Calculated properties

amorphous multicomponent oxide with In, Ga and Zn cations in a mole ratio of 3:1:1, Ga atom (bonded to 4 O; 3.63 Å from the defect) at interstitial H (charge -1; as a hydroxyl; nearest metals Ga at 2.4 Å, Zn at 2.5 Å, In at 2.6 Å, In at 2.8 Å and In at 2.9 Å) / HSE06 on r2SCAN geometries (remark: such values missed their lab check; a learned potential made the glass; it may ionize in a larger cell; metals trap two of the electrons, and in HSE06 such forms are almost never as stable as charge +1; includes a lasting rearrangement of the glass) / nuclear quadrupole coupling constant C_Q of ⁷¹Ga: -21.9 MHz
amorphous Ga-Zn-O with Ga:Zn = 2:1, Ga atom (bonded to 4 O; 3.52 Å from the defect) at interstitial H (charge +1; as a hydroxyl; nearest metals Ga at 2.5 Å, Zn at 2.6 Å, Ga at 3.2 Å, Zn at 3.3 Å and Ga at 3.3 Å) / HSE06 on r2SCAN geometries (remark: such values missed their lab check; a learned potential made the glass; includes a lasting rearrangement of the glass) / nuclear quadrupole coupling constant C_Q of ⁷¹Ga: 13.9 MHz
amorphous In-Ga-O with In:Ga = 1:5, Ga atom (bonded to 5 O; to 4 O without the defect; 3.55 Å from the defect) at an O vacancy holding two H (charge 0; as two H on metals; the missing O was bonded to 1 In and 2 Ga; nearest metals Ga at 2.0 Å, In at 2.0 Å, Ga at 2.4 Å, Ga at 3.0 Å and Ga at 3.2 Å) / LAK on r2SCAN geometries (remark: such values missed their lab check; a learned potential made the glass) / nuclear quadrupole coupling constant C_Q of ⁷¹Ga: 11.2 MHz
amorphous multicomponent oxide with In, Ga and Zn cations in a mole ratio of 2:3:1, Ga atom (bonded to 4 O at 1.83 to 1.89 Å) (the higher in coupling of 2 such), quenched sample no. 7, free of defects / LAK on r2SCAN geometries (remark: such values missed their lab check; a learned potential made the glass) / nuclear quadrupole coupling constant C_Q of ⁷¹Ga: 20.7 MHz